DFT results

According to PBE0@PBE, trigonal InGaP2 in P3m1, no. 156 (+5.4% shear strain between [1-100] and [11-20]) has a calculated band gap of 1.9 eV. In the lab, unstrained Ga0.5In0.5P (alloy, F-43m) shows a band gap of 1.9 eV (298 K, direct, random alloy (disordered Ga/In)).